Calculated properties

Task: estimate the r²SCAN+rVV10//rev-vdW-DF2 result for a (3 0 1)-oriented copper dialuminide surface (I4/mcm, #140) (outer planes as cut: Al/Al/Cu/Al at depths of 0.0/0.1/0.5/0.9 Å, axes: 6.0 × 6.0 × 4.9 Å) (remark: not checked against measurements; in this method the crystal is unstable against its neighbouring phases).
Answer: surface energy (at mid-range chemical potentials) 1.51 J/m²

Task: estimate the PBE0-D3(BJ)//ωB97X-D3(BJ) result for Cl-atom loss on electron ionization of gaseous MoOClBr (products: MoOBr⁺ + Cl + 2 e⁻) (remark: not checked against measurements).
Answer: thermochemical threshold energy at 0 K 12.60 eV

Task: estimate the LAK + Boltzmann transport with a constant mean free path result for CdI2-type rhodium ditelluride (geometry optimized at the r²SCAN level) (remark: the same calculation in r2SCAN missed its lab check; without dispersion, so weakly bound layers or chains may lie too far apart).
Answer: apparent carrier density from the size of the mean Hall coefficient at 295 K 2.90 ×10²² cm⁻³ and Hall mobility at 295 K per nm of mean free path 1.51 cm²/(V s)

Task: estimate the r²SCAN+rVV10 result for tetragonal Hf0.5Zr0.5O2 in P42/nmc with Al at 6.25% and Sc at 6.25% of the cation sites and O vacancies at 3.12% of the O sites for charge neutrality (σ = 0, single SQS configuration, Hf14Zr14Al2Sc2O62) (remark: not checked against measurements; the tetragonal cell is distorted, and is tetragonal only on average; the cell is held, and may deform if free).
Answer: mean optical permittivity 4.74

Q: What does transition-state theory on r²SCAN+rVV10 give for the reaction HfCl4 → HfCl3* + Cl* at a full inhibitor layer of butanethiol (bound by BuSH + OH* → C4H9S* + H2O; 5.2 per nm²), less one molecule per cell, on amorphous InGaZnO4 with 6.9 OH per nm² (1.16 nm² cell, gas at 10 Pa) (remark: not checked against measurements; from a constrained structure, not a true saddle; one patch of a glass that a learned potential made; the slab has a lower form; the top may be a constrained point on the way into the layer; with estimated vibrations)?
A: The log10 of the net rate per site in s⁻¹, ignoring competing reactions (150 °C) is 2.7, the log10 of the net rate per site in s⁻¹, ignoring competing reactions (250 °C) is 2.0 and the log10 of the net rate per site in s⁻¹, ignoring competing reactions (350 °C) is 1.4.

Task: estimate the hybrid DFT (HSE06) result for Sn at the P position in zinc-blende boron phosphide (q = -1).
Answer: distance from Sn to B (the 4 nearest B) 2.16 Å and stretching force constant between Sn and B (the 4 nearest B) 11.4 eV/Å²

Q: What does DFT (r2SCAN) give for a vacancy of P in zinc-blende InP (F-43m) (net spin 0 μB at charge +1 and 1 μB at charge 0) (remark: one charge is never the lowest (negative U); one vibration describes it poorly; such barriers missed their lab check, and real ones can be far lower)?
A: The classical capture barrier from the configuration-coordinate curves (electron capture at charge +1) is 0.06 eV, the Marcus capture barrier (electron capture at charge +1) is 0.05 eV, the classical capture barrier from the configuration-coordinate curves (hole capture at charge 0) is 0.40 eV and the Marcus capture barrier (hole capture at charge 0) is 0.10 eV.

Q: What does B3LYP-D4/C-PCM with 12 explicit outer waters give for [TaO(C6H4NO2)(OH)2(H2O)] (solvent: water) (octahedral, singlet, ligand bound by 1 carboxyl O and 1 ring N; ligand, in any protonation state: picolinate)?
A: The number of hydrogen bonds accepted from the outer waters is 6.

Task: estimate the transition-state theory on ωB97M-V//r²SCAN+rVV10 result for the reaction N2H4(g) → N2H3* + H* (dissociative adsorption; N2H3 goes to the Al rest atom and H to the Al adatom) at an adatom and the nearest rest atom (bare Al and bare Al) on clean AlN(0001)-(2×2) surface with Al adatoms (1.00 nm² supercell) (remark: r2SCAN+rVV10 missed its lab check on barriers).
Answer: log10 of the rate constant of crossing the barrier in s⁻¹ (from the adsorbed state, 1100 °C) 10.6, log10 of the rate constant of crossing the barrier in s⁻¹ (from the adsorbed state, 1350 °C) 11.1 and log10 of the rate constant of crossing the barrier in s⁻¹ (from the adsorbed state, 1600 °C) 11.4

Q: What does a collision-limit estimate on r²SCAN-D4//PBE0-D3(BJ) give for the gas-phase reaction SiMe3(OCH2CF3) → SiMe3 + OCH2CF3 (remark: not checked against measurements)?
A: The log10 of an upper bound on the high-pressure rate constant in s⁻¹ (200 °C) is -31.8, the log10 of an upper bound on the high-pressure rate constant in s⁻¹ (300 °C) is -22.7 and the log10 of an upper bound on the high-pressure rate constant in s⁻¹ (400 °C) is -16.4.

Q: What does harmonic transition-state theory on optB88-vdW//rev-vdW-DF2 give for CH3CHCHC(a) → CH2CHCHC(a) + H(a) on RhAl(110)-Al/Rh (remark: the same calculation in rev-vdW-DF2 missed its lab check on barriers; the barrier may be far too high, as the path may not begin at the reactant's lowest pose)?
A: The log10 of the forward rate constant in s⁻¹ (200 °C) is 5.7, the log10 of the forward rate constant in s⁻¹ (300 °C) is 6.9, the log10 of the forward rate constant in s⁻¹ (400 °C) is 7.9 and the log10 of the backward rate constant in s⁻¹ (300 °C, per site at unit coverages) is 7.4.

Q: What does transition-state theory on optB88-vdW//r²SCAN+rVV10 give for H2 adsorbed on a full inhibitor layer of butylphosphonic acid (bound by BuPO3H2 + OH* → PC4H10O3* + H2O; 3.3 per nm²) on a-HfO2 with an OH site density of 6.7 sites/nm² (surface cell area 1.19 nm²) (remark: r2SCAN+rVV10 missed its lab check on layers' densities and losses; one patch of a glass that a learned potential made)?
A: The log10 of the rate constant of molecular desorption in s⁻¹ (150 °C) is 11.8, the log10 of the rate constant of molecular desorption in s⁻¹ (250 °C) is 11.6, the log10 of the rate constant of molecular desorption in s⁻¹ (350 °C) is 11.5 and the log10 of the rate constant of molecular desorption in s⁻¹ (450 °C) is 11.5.